Computed values

At the r2SCAN+D3(BJ)-ATM level, Cu2ZnI4 (copper zinc iodide) [No. 121] shows a direction-averaged hole mass m_h (harmonic mean) of 0.665 m₀. According to DFT-PBEsol, ordered MgTe0.5Se0.5 [No. 129] ((2,2) superlattice) has a direction-averaged hole mass m_h (harmonic mean) of 0.487 m₀, a Voigt–Reuss–Hill shear modulus of 36.43 GPa, an isotropic Young's modulus in the Voigt–Reuss–Hill (VRH) scheme of 89.49 GPa, a ν_VRH of 0.228, a longitudinal acoustic velocity (polycrystalline average) of 4.751 km s⁻¹ and an isotropic aggregate V_S of 2.819 km s⁻¹. According to DFT (LDA), CaBe5P4 (calcium beryllium phosphide) [No. 164] has a direction-averaged hole mass m_h (harmonic mean) of 0.342 m₀. According to DFT (LDA), CsKGaInCl6 [No. 146] has a direction-averaged hole mass m_h (harmonic mean) of 0.924 m₀. According to DFT-PBEsol, Ca6ZrO8 (calcium zirconium oxide) [No. 225] (remark: doubtful) has a direction-averaged hole mass m_h (harmonic mean) of 1.382 m₀. At the DFT-r2SCAN level, Rb3Sc3Te4Se2 [No. 12] shows a direction-averaged hole mass m_h (harmonic mean) of 0.364 m₀, a highest Γ-point phonon frequency of the simulation cell of 248.4 cm⁻¹ and a ΔE_mix vs. R-3m RbScTe2 and R-3m RbScSe2 of 14.48 meV per atom. At the vdW-DF2 level, Ba2HFBr2 [No. 115] shows a direction-averaged hole mass m_h (harmonic mean) of 1.768 m₀, a Voigt–Reuss–Hill shear modulus of 16.87 GPa, an isotropic Young's modulus in the Voigt–Reuss–Hill (VRH) scheme of 43.57 GPa, a second-order elastic constant C11 of 59.69 GPa and a second-order elastic constant C12 of 21.75 GPa. According to DFT-r2SCAN, SnHg2ZnTe4 [P3m1] (remark: doubtful: the gap is so narrow that the bands may be inverted) has a direction-averaged hole mass m_h (harmonic mean) of 0.229 m₀. According to HLE17, CsAuZnSe2 (cesium gold zinc selenide) [No. 67] has a direction-averaged hole mass m_h (harmonic mean) of 0.921 m₀. According to TM, Cu2SiS3 [No. 44] (remark: doubtful) has a direction-averaged hole mass m_h (harmonic mean) of 1.212 m₀. According to DFT (LDA), Cd2HgZnTe4 (cadmium mercury zinc telluride) [No. 6] (remark: doubtful: the gap is so narrow that the bands may be inverted) has a direction-averaged hole mass m_h (harmonic mean) of 0.075 m₀. At the r2SCAN+rVV10 level, In2Ga2AlAs5 [I-4m2] shows a direction-averaged hole mass m_h (harmonic mean) of 0.124 m₀. At the AM05 level, Li2Cd2BrCl5 [No. 1] shows a direction-averaged hole mass m_h (harmonic mean) of 1.957 m₀. At the DFT-PBEsol level, Li3TaS3Te [No. 160] shows a direction-averaged hole mass m_h (harmonic mean) of 1.718 m₀, a Voigt–Reuss–Hill shear modulus of 5.99 GPa, an isotropic Young's modulus in the Voigt–Reuss–Hill (VRH) scheme of 15.18 GPa, a second-order elastic constant C11 of 19.73 GPa and a second-order elastic constant C12 of 5.52 GPa. At the DFT-r2SCAN level, NaNb3O8 [C2/c] (remark: doubtful) shows a direction-averaged hole mass m_h (harmonic mean) of 2.124 m₀. At the r2SCAN+SOC level, Cs2ZnTiTe4 (cesium zinc titanium telluride) [No. 121] (remark: doubtful) shows a direction-averaged hole mass m_h (harmonic mean) of 1.440 m₀.